NiCo2Sb6 (space group P-31m)
functional: r²SCAN
resistivity times mean free path along worst axis: 20.3 ×10⁻¹⁶ Ω m²